DFT results

## Re(0001)/Sr-terminated SrSnO3(010) stack
r2SCAN+rVV10 results
remark: this method failed a lab check: a work of adhesion's change between two substrates
ideal work of separation: 0.96 J/m^2
W_adh (upper limit 2 × metal surface energy): 0.96 J/m^2
wetting angle: 134 deg

## I4/mmm Nd2O2Te(102) on Ibam SiS2(010)
r2SCAN+rVV10 results
ideal work of separation: 0.33 J/m^2
shortest distance across the interface: 3.08 Å
interface dipole (ID): -0.09 eV